{"formula": "Ag2P2O7", "sg": "C2/m", "xc": "r2SCAN", "density [g/cc]": 4.09, "cohesive energy Ec [eV per atom]": 4.45}
{"formula": "ThCo5", "sg": "P6/mmm", "xc": "r2SCAN", "density [g/cc]": 10.31, "cohesive energy Ec [eV per atom]": 4.94}
{"formula": "Y7As3", "sg": "P63mc", "xc": "r2SCAN", "density [g/cc]": 5.27, "signed distance to the hull of all other phases (positive above) [meV per atom]": 66, "cohesive energy Ec [eV per atom]": 4.77, "N(EF) [per eV per atom]": 0.61}
{"formula": "NaLiFe2Cl6", "sg": "Pmn21", "xc": "r2SCAN", "density [g/cc]": 2.76, "signed distance to the hull of all other phases (positive above) [meV per atom]": 42, "cohesive energy Ec [eV per atom]": 3.43}